Compound & Symmetry & System & Theory & Calculated smallest direct gap [eV] & experiment \\
\hline
CdSe & R3m & on the lattice of CdS & GW (G₀W₀@r²SCAN) & 1.752 & unstrained CdSe (hexagonal, P63mc): band gap 1.74 eV \\